crystal  space group  theory  electronic DOS at the Fermi energy [per eV per atom]
CuSF  P-1, no. 2  DFT-r2SCAN  0.25
BaLa2Rh intermetallic  R3m, no. 160  DFT-r2SCAN  0.75
MoNiAsO  Pmmn, no. 59  DFT-r2SCAN  0.40
Sr3Au intermetallic  P4/mmm, no. 123  DFT-r2SCAN  0.55
Ca2PdAl intermetallic  R3m, no. 160  r2SCAN+rVV10  0.59
Ca4AgZn intermetallic  P4/mmm, no. 123  DFT-r2SCAN  0.58
Ba6RhO2 (barium rhodium oxide)  C2/m, no. 12  r2SCAN+rVV10  0.43
La5GaGe2  I4/mcm  DFT-r2SCAN  0.74
Ca4C3S  P-1, no. 2  DFT-r2SCAN  0.027
Ba2Ag  Pnma  DFT-r2SCAN  0.78
Sr2Ni2Ge (strontium nickel germanide)  R-3m, no. 166  r2SCAN+rVV10  0.60
Tl6MoBr12 (thallium molybdenum bromide)  P-1, no. 2  r2SCAN+rVV10  0.21
UNiSi (uranium nickel silicide)  Pnma, no. 62  DFT-r2SCAN  0.67
BaSr2Mg2 intermetallic  Cmcm, no. 63  DFT-r2SCAN  0.64
La3Rh2 intermetallic  R-3, no. 148  DFT-r2SCAN  0.65
Ca4SnP (calcium tin phosphide)  P4/mmm, no. 123  DFT-r2SCAN  0.19
SrCa3 intermetallic  C2/m, no. 12  DFT-r2SCAN  0.42
Rh2NiSn intermetallic  Fm-3m, no. 225  DFT-r2SCAN  0.52
KFeUS3 (potassium iron uranium sulfide)  Cmcm, no. 63  DFT-r2SCAN  0.33
TiVPt2 intermetallic  P4/mmm, no. 123  DFT-r2SCAN  0.61
Fe7ZnAl4  P-3m1  DFT-r2SCAN  0.45
NpAs  Fm-3m  DFT-r2SCAN  0.13
Zr4PtGa intermetallic  P4/mcc, no. 124  DFT-r2SCAN  0.83
CaCu5-type LaCo5  P6/mmm  DFT-r2SCAN  0.77
Y2Cr2C3 (yttrium chromium carbide)  C2/m, no. 12  DFT-r2SCAN  0.33
Sr6ZnIn intermetallic  I4/mmm, no. 139  DFT-r2SCAN  0.52